HfNiGe(11-20) surface (P6_3mc), 8.1 Å thick by DFT (PBEsol) => work function φ 4.38 eV
2H-silver(10-11) surface, 8.8 Å thick by DFT (PBEsol) => work function φ 4.51 eV; vs experimental value: Ag (Fm-3m): work function 4.3 eV (bulk)
PdAl2, (110) slab, roughly 15 angstroms thick by hybrid DFT (HSE06) => work function φ 4.46 eV
CdHgTe2, gallium replacing mercury (GaHg) in a sheet, 1 in every 8 substituted by hybrid DFT (HSE06) (remark: doubtful) => work function φ 4.85 eV
Ti2CoIn (C2/m), (110) surface, 9.0 Å film by DFT (r2SCAN) => work function φ 3.21 eV
GeSiCSn(100) surface (Pmm2), 16.2 Å thick by DFT (r2SCAN) (remark: doubtful) => work function φ 4.82 eV
MgPtIn (F-43m), (110) surface, 11.1 Å film by mBEEF => work function φ 4.18 eV
HfZrCoAs, (100) slab, ~10 Å thick, indexed on the ordered crystal's axes, outermost As replaced by P by HSEsol (remark: doubtful) => work function φ 4.15 eV
ZrTiB4(11-20) surface (P6/mmm), 4.6 Å thick by DFT-LDA => work function φ 4.51 eV
SrLa2(10-10) surface (P-3m1), 13.1 Å thick by hybrid DFT (HSE06) => work function φ 2.72 eV
IrNi3Se8, neutral selenium monovacancy (VSe) (next to 3 Ni) in a sheet, cell size N_atoms = 36 by MS-B86bl (remark: doubtful) => work function φ 5.18 eV
CaLaCuGa(110) surface (F-43m), 7.7 Å thick by DFT-LDA => work function φ 3.42 eV
Y2Cu2Ga(100) surface (C2/c), 9.1 Å thick by DFT (PBEsol) => work function φ 2.90 eV
HfPdCuSi2 (I-4m2), (100) surface, 7.5 Å film by hybrid DFT (HSE06) => work function φ 4.28 eV
MgZrSn(100) surface (P4/nmm), 10.2 Å thick by HSE12 => work function φ 3.81 eV
TiCo2Sn(110) surface (P4/mmm), 4.3 Å thick by DFT-LDA => work function φ 4.53 eV